Calculated properties

r2SCAN+rVV10 run on clean Cu(111), reaction AlMe2(OiPr) → AlMe(OiPr)* + Me* (AlMe2(OiPr) = isopropoxodimethylaluminium), A = 0.88 nm² per cell finished: Al–C separation at the saddle point for the bond that breaks = 3.09 angstrom, minimum possible magnitude of the transition state's imaginary frequency = 40 cm^-1
r2SCAN meta-GGA run on indium gallium oxide (amorphous, 1 In per 1 Ga), O atom (neighbours Ga at 1.84 Å (which has 4 O), Ga at 1.88 Å (5 O), In at 2.24 Å (5 O); 3.86 Å from the defect) at an O vacancy (charge +2; the missing O was bonded to 2 In and 1 Ga; nearest metals In at 2.1 Å, In at 2.7 Å, Ga at 3.0 Å, Ga at 3.1 Å and Ga at 3.2 Å) (remark: not checked against measurements; a learned potential made the glass; includes a lasting rearrangement of the glass; without the cell's charged background, about 0.2 eV higher per unit of positive charge; with the core hole its sign may differ) finished: initial-state O 1s core-level shift (CLS) from the mean O binding energy in the defect-free film = -0.13 eV, O 1s BE shift (initial state only, same atom, defective minus pristine) = -0.51 eV
PBEsol on r2SCAN+rVV10 geometries run on substitutional scandium at the Hf site in the 180° polarization domain wall lying on (010) in Pca2_1 Hf0.5Zr0.5O2, tetragonal pattern unchanged across the wall, polar layers unshifted, cations ordered in alternating planes ⊥ c, charge q = -1, defect position (0, 0, 0) in nonpolar parent-cell coordinates, wall area 53 Å²/defect (remark: not checked against measurements; uncorrected for its images' field, which can attract the wall) finished: defect-to-DW binding energy (positive means attraction) = 0.001 eV, absolute energy difference between the two domains = 0.000 eV
transition-state theory on rev-vdW-DF2//r2SCAN+rVV10 run on SiO2 (amorphous, OH surface density 4.1/nm²), etch step (*O)3Si(OH) + H2O(g) + H2O(g) → (*O)2Si(OH)2 + *OH + H2O(g) (H2O breaking the Si-O back bond, with a second H2O as the proton's relay), at the silicon atom originally bound to oxygen at 1.60, 1.63, 1.64 and 1.64 Å, with the 1.64 Å bond being cleaved, 1.45 nm² slab model (remark: r2SCAN+rVV10 missed its lab check on barriers; a higher saddle may lie on the way; one patch of a glass that a learned potential made; one site of one small amorphous model; the surface is metastable, as it has a lower form) finished: base-10 logarithm of the first-order rate constant in s⁻¹ for reaction of the adsorbed reactant at 25 °C = -11.2, base-10 logarithm of the first-order rate constant in s⁻¹ for reaction of the adsorbed reactant at 250 °C = -1.6, base-10 logarithm of the first-order rate constant in s⁻¹ for reaction of the adsorbed reactant at 600 °C = 3.4